Simulation summary

When a tetragonal Ga2Pt4Sr(001) slab (space group P4_2/mnm) (6.0 Å thick film) is calculated with r2SCAN meta-GGA, the mean distance to the nearest neighbour is 2.561 Å, the distance between the film's outermost nuclei is 4.204 Å and the shortest distance between two atoms is 2.451 Å.

When a rhombohedral SrGeF6(11-20) slab (space group R-3m) (7.1 Å thick film) is calculated with HSE06 hybrid DFT, the mean distance to the nearest neighbour is 1.901 Å, the distance between the film's outermost nuclei is 6.179 Å and the shortest distance between two atoms is 1.769 Å.

When a tetragonal NbLaPO(100) slab (space group P4/nmm) (10.0 Å thick film) is calculated with r2SCAN meta-GGA, the mean distance to the nearest neighbour is 2.398 Å, the distance between the film's outermost nuclei is 8.185 Å and the shortest distance between two atoms is 2.246 Å.

We ran r2SCAN meta-GGA on an orthorhombic W2Nb(100) slab (space group Cmmm) (4.8 Å thick film) and found that its mean distance to the nearest neighbour is 2.559 Å, its distance between the film's outermost nuclei is 3.245 Å and its shortest distance between two atoms is 2.484 Å.

We ran HSE06 hybrid DFT on a tetragonal ordered Ba0.25Sr0.75S(110) slab (space group P4/mmm) (15.2 Å thick film) and found that its mean distance to the nearest neighbour is 3.002 Å, its distance between the film's outermost nuclei is 12.61 Å and its shortest distance between two atoms is 2.944 Å.

When a monoclinic CuAl2(010) slab (space group P2_1/m) (5.6 Å thick film) is calculated with r2SCAN meta-GGA, the mean distance to the nearest neighbour is 2.436 Å, the distance between the film's outermost nuclei is 4.440 Å and the shortest distance between two atoms is 2.394 Å.

We ran r2SCAN meta-GGA on an orthorhombic Mo4W3Ta(100) slab (space group Immm) (7.9 Å thick film) and found that its mean distance to the nearest neighbour is 2.581 Å, its distance between the film's outermost nuclei is 6.353 Å and its shortest distance between two atoms is 2.466 Å.

When a film with its surfaces parallel to the (110) planes of Al2AuSc3 (approx. thickness 10 Å, Ga instead of the outermost Al) is calculated with DFT (PBEsol), the mean distance to the nearest neighbour is 2.840 Å, the height between the outermost atoms is 7.384 Å and the distance from a replaced site to the nearest atom of the rest of the film is 2.884 Å.

We ran DFT (PBEsol) on a cubic Ni3Rh(111) slab (space group Pm-3m) (6.2 Å thick film) and found that its mean distance to the nearest neighbour is 2.483 Å, its distance between the film's outermost nuclei is 4.125 Å and its shortest distance between two atoms is 2.475 Å.

We ran DFT (PBEsol) on a tetragonal CuNi(001) slab (space group I4_1/amd) (8.7 Å thick film) and found that its mean distance to the nearest neighbour is 2.435 Å, its distance between the film's outermost nuclei is 6.984 Å and its shortest distance between two atoms is 2.406 Å.

We ran r2SCAN meta-GGA on an orthorhombic Cu6Au5Mn(001) slab (space group Immm) (17.8 Å thick film) and found that its mean distance to the nearest neighbour is 2.652 Å, its distance between the film's outermost nuclei is 16.04 Å and its shortest distance between two atoms is 2.606 Å.

When a (101) film of W2Mo (about 12 Å thick ({310} on the underlying cubic axes), with V for the outermost W) is calculated with DFT (PBEsol), the mean distance to the nearest neighbour is 2.617 Å, the height between the outermost atoms is 10.38 Å and the distance from a replaced site to the nearest atom of the rest of the film is 2.528 Å.

We ran r2SCAN meta-GGA on a tetragonal Co3MoTi4(110) slab (space group P4/mmm) (4.3 Å thick film) and found that its mean distance to the nearest neighbour is 2.375 Å, its distance between the film's outermost nuclei is 2.126 Å and its shortest distance between two atoms is 2.335 Å.

We ran r2SCAN meta-GGA on an orthorhombic CuScB(100) slab (space group Cmcm) (5.1 Å thick film) and found that its mean distance to the nearest neighbour is 2.217 Å, its distance between the film's outermost nuclei is 3.424 Å and its shortest distance between two atoms is 1.669 Å.

When a monoclinic Pb6MgS7(100) slab (space group C2/m) (12.9 Å thick film) is calculated with HSE06 hybrid DFT, the mean distance to the nearest neighbour is 2.660 Å, the distance between the film's outermost nuclei is 11.65 Å and the shortest distance between two atoms is 2.504 Å.

When a monoclinic VNbHf2N4(010) slab (space group Cm) (4.7 Å thick film) is calculated with r2SCAN meta-GGA, the mean distance to the nearest neighbour is 2.058 Å, the distance between the film's outermost nuclei is 3.133 Å and the shortest distance between two atoms is 1.851 Å.

We ran DFT (PBEsol) on a film with its surfaces parallel to the (110) planes of RuBa2NaO6 (approx. thickness 12 Å, N instead of the outermost O) and found that its mean distance to the nearest neighbour is 2.070 Å, its height between the outermost atoms is 11.33 Å and its distance from a replaced site to the nearest atom of the rest of the film is 1.705 Å.

When the (100) surface of Ga2AsSb (space group P21) (3.8 Å film) is calculated with r2SCAN meta-GGA, the mean distance to the nearest neighbour is 2.536 Å, the distance between the film's outermost nuclei is 2.808 Å and the shortest distance between two atoms is 2.469 Å.

We ran r2SCAN meta-GGA on the (100) surface of Co6Pd (space group I4/mmm) (6.3 Å film) and found that its mean distance to the nearest neighbour is 2.384 Å, its distance between the film's outermost nuclei is 5.407 Å and its shortest distance between two atoms is 2.340 Å.

We ran r2SCAN meta-GGA on a monoclinic Nb6Ti2Zr(001) slab (space group C2/m) (14.0 Å thick film) and found that its mean distance to the nearest neighbour is 2.772 Å, its distance between the film's outermost nuclei is 11.75 Å and its shortest distance between two atoms is 2.736 Å.

We ran r2SCAN meta-GGA on the (110) surface of Zr2RuZn (space group P4/mmm) (11.5 Å film) and found that its mean distance to the nearest neighbour is 2.772 Å, its distance between the film's outermost nuclei is 9.319 Å and its shortest distance between two atoms is 2.665 Å.

We ran r2SCAN meta-GGA on a cubic Ti3Te(111) slab (space group Pm-3m) (14.1 Å thick film) and found that its mean distance to the nearest neighbour is 2.820 Å, its distance between the film's outermost nuclei is 12.40 Å and its shortest distance between two atoms is 2.754 Å.

We ran DFT (PBEsol) on a film with its surfaces parallel to the (100) planes of NiRb3O2 (approx. thickness 9 Å, Cs instead of the outermost Rb) and found that its mean distance to the nearest neighbour is 2.188 Å, its height between the outermost atoms is 7.341 Å and its distance from a replaced site to the nearest atom of the rest of the film is 2.600 Å.

When a tetragonal AlGaTi(001) slab (space group I4_1/amd) (6.0 Å thick film) is calculated with r2SCAN meta-GGA, the mean distance to the nearest neighbour is 2.715 Å, the distance between the film's outermost nuclei is 4.283 Å and the shortest distance between two atoms is 2.671 Å.

We ran r2SCAN meta-GGA on an orthorhombic Au2Nb(001) slab (space group Cmcm) (7.2 Å thick film) and found that its mean distance to the nearest neighbour is 2.793 Å, its distance between the film's outermost nuclei is 4.993 Å and its shortest distance between two atoms is 2.759 Å.

When a hexagonal NiRbBr3(11-20) slab (space group P6_3/mmc) (10.9 Å thick film) is calculated with HSE06 hybrid DFT (remark: not the ground state), the mean distance to the nearest neighbour is 2.729 Å, the distance between the film's outermost nuclei is 10.84 Å and the shortest distance between two atoms is 2.501 Å.

We ran r2SCAN meta-GGA on a tetragonal PdCoTi2(110) slab (space group P4/mmm) (7.9 Å thick film) (remark: doubtful) and found that its mean distance to the nearest neighbour is 2.541 Å, its distance between the film's outermost nuclei is 6.292 Å and its shortest distance between two atoms is 2.434 Å.

We ran r2SCAN meta-GGA on a trigonal La2BaSe3(10-10) slab (space group P-3m1) (7.5 Å thick film) and found that its mean distance to the nearest neighbour is 2.907 Å, its distance between the film's outermost nuclei is 6.183 Å and its shortest distance between two atoms is 2.794 Å.

We ran r2SCAN meta-GGA on a cubic AuSn(110) slab (space group Pm-3m) (14.8 Å thick film) and found that its mean distance to the nearest neighbour is 2.968 Å, its distance between the film's outermost nuclei is 12.57 Å and its shortest distance between two atoms is 2.940 Å.

When a tetragonal Ni5Pt2(101) slab (space group I4/mmm) (7.9 Å thick film) is calculated with DFT (PBEsol), the mean distance to the nearest neighbour is 2.418 Å, the distance between the film's outermost nuclei is 6.904 Å and the shortest distance between two atoms is 2.345 Å.

When a film with its surfaces parallel to the (100) planes of CrB (approx. thickness 9 Å, Ta instead of the outermost Cr) is calculated with DFT (PBEsol), the mean distance to the nearest neighbour is 1.948 Å, the height between the outermost atoms is 7.624 Å and the distance from a replaced site to the nearest atom of the rest of the film is 2.263 Å.

We ran DFT (PBEsol) on a hexagonal SnCu2Sr(10-10) slab (space group P6_3/mmc) (7.6 Å thick film) and found that its mean distance to the nearest neighbour is 2.742 Å, its distance between the film's outermost nuclei is 6.134 Å and its shortest distance between two atoms is 2.557 Å.